KYS₂ (potassium yttrium sulfide) in R-3m, (11-20) face, 4.1 Å film by HSE06@PBE → electron affinity 1.96 eV
Bi1 Sb3 Te6 in Pm by PET-MAD-S 1.6+D3(BJ) (machine-learned potential) → shear modulus (Hill average) 16.37 GPa, Young's modulus (Hill average) 41.07 GPa, Poisson's ratio (Hill average) 0.254; vs experiment: Bi0.5Sb1.5Te3 (alloy, R-3m): shear modulus = 21.1 GPa (initial sample before powdering, 4 mass% excess Te, ultrasonic), Young's modulus = 45 GPa (polycrystal, ball milled, spark plasma sintered, grain size about 63 um, PEM), Poisson's ratio = 0.24 (polycrystal, zone melted, parallel to growth direction)
CoCuSi₂ (cobalt copper silicide) in Pmc2₁, (010) face, 17.0 Å film by DFT-PBEsol → surface energy 1.88 J/m2
NbSe₂ (niobium diselenide) in P6₃/mmc, nanosheet, 2 layers by optB88-vdW → cleavage energy 0.47 J/m2
hexagonal germanium oxide by DFT-PBEsol → lattice constant a 4.990 Å, lattice constant c 5.692 Å; vs experiment: a = 4.984, c = 5.648 Å (α-quartz type)
C2 Hf1 Si1 (11-20) surface in R3m, 6.6 Å film by RPBE → ionization energy 3.66 eV
YAlO3 in Pnma, neutral Al vacancy, 40-atom cell by DFT-r2SCAN → net spin moment of the cell 3 μB, largest spin moment on one atom 0.457 μB
TiVSi₄ (titanium vanadium silicide) in F222, (110) face, 4.1 Å film by DFT-PBE (remark: doubtful) → density of states within about 0.2 eV of the Fermi level 0.756 states/eV per atom
LiMoC₂ (lithium molybdenum carbide) in R-3m, (11-20) face, 9.2 Å film by DFT-PBEsol → work function 4.59 eV
SrAlGe (strontium aluminum germanide) in P-6m2, (11-20) face, 12.9 Å film by DFT-PBEsol → work function 3.80 eV
MgSiN₂ (magnesium silicon nitride) in R-3m, (11-20) face, 8.5 Å film by DFT (LDA) → ionization energy 4.95 eV
ordered Ge₀.₅Si₀.₅O₂ (010) surface in Cmmm, 9.2 Å film by HSE06@PBE → theoretical band gap 3.94 eV
CoNi₄Al₂Si₃ (cobalt nickel aluminum silicide) in Amm2 by BLYP → density of states within about 0.4 eV of the Fermi level 0.388 states/eV per atom
intermetallic RuNiAl₃ in I4mm by PET-OMat-S (machine-learned potential) → bulk modulus 158 GPa
Li2 Sc2 Se1 Te3 in R3m by revPBE → hole mass (harmonic mean over directions) 1.095 m_e
rock-salt SnAs in Fm-3m, P substituting for As, 1 in 16 by DFT (LDA) → density of states within about 0.4 eV of the Fermi level 0.340 states/eV per atom
Hf2 N8 Si3 Zr1 in P1 by PET-OMat-S (machine-learned potential) → formation energy -1.19 eV/atom
intermetallic RuCoGa₂ (110) surface in P4/mmm, 6.2 Å film by DFT-PBEsol → work function 4.93 eV
Ti2Br3Cl5 in P1 by PBE+D3(BJ) (remark: doubtful) → hole mass (harmonic mean over directions) 3.418 m_e
tetradymite-type Sb₂SeTe₂, nanosheet, 1 layer by PBE+D3 → ionization energy 4.88 eV
Cu₃In₂AlO₆ (copper indium aluminum oxide) in C2/m, (100) face, 14.1 Å film by SCAN → ionization energy 5.94 eV
PbZnS₂ (lead zinc sulfide) in P6₃mc, Pb_S⁰ defect (4-fold site), 32-atom cell, from the pure elements by DFT (LDA) → formation energy 2.86 eV
Co₂Sb (cobalt antimonide) in P4/nmm, (100) face, 3.7 Å film by DFT-PBEsol → net magnetic moment 0.88 μB/atom
Li₂TaNbS₆ (lithium tantalum niobium sulfide) in R3, V_Li⁰ defect (site 1 of 2), 30-atom cell by optB86b-vdW (remark: doubtful) → theoretical widest gap near the Fermi level 0.934 eV